DFT results

1. Ga2Cu3Pd4 [P-3m1], (10-10) surface plane, t_film = 14.5 Å: LDA vacuum work function 4.8 eV
2. IrV2C, (11-20) film, ~7 Å thick, indexed on the ordered crystal's axes, outermost Ir replaced by Co: r²SCAN (remark: doubtful: the cells may be in different spin or electronic states, so their differences needn't come from the stated change) vacuum work function 4.1 eV
3. EuAu2Ge2 [I4/mmm], (100) surface, 6.6 Å film: r²SCAN vacuum work function 4.2 eV
4. Co2Ni3 [I4/mmm], (110) surface, 3.4 Å film: HSE (remark: doubtful: the run may have ended in a false, metastable or unconverged electronic or spin state) vacuum work function 4.6 eV
5. CuGeSiP3, (010) film, ~8 Å thick, indexed on the ordered crystal's axes, outermost P replaced by Sb: vdW-DF3-opt1 vacuum work function 4.9 eV
6. GaScY [P4/nmm], (100) surface plane, t_film = 8.5 Å: r²SCAN vacuum work function 2.9 eV
7. Mo4VGeSi2 [I4/mcm], (101) surface plane, t_film = 4.3 Å: HSEsol vacuum work function 4.5 eV
8. Sr2NiO3Cl [P4/nmm], (100) surface, 5.7 Å film: r²SCAN vacuum work function 4.5 eV
9. WMo, (100) film, about 8 Å thick, with Nb for the outermost Mo: r²SCAN vacuum work function 4.0 eV
10. SnPd8 [I4/mmm], (110) surface plane, t_film = 5.9 Å: vdW-DF-C09 vacuum work function 5.0 eV
11. LaSr2Te3 [P-3m1], (11-20) surface plane, t_film = 9.2 Å: r²SCAN vacuum work function 2.7 eV
12. Ni2Nb3 [I4/mmm], (110) surface plane, t_film = 4.5 Å: OFR2 vacuum work function 4.4 eV